DFT results

Within PBEsol, NaLiTaNbO6 (R3) is found to have a hole mass (harmonic mean over directions) of 2.753 m_e and an energy of mixing from NaLiTa2O6 and NaLiNb2O6 in the R3 structure of 1.898 meV/atom.
B$_{2}$PSb (11-20) (P3m1) (3.5 Å thin film) was studied in revPBE (remark: doubtful: it includes the strain energy of another functional's geometry), where its surface energy equals 0.56 J/m².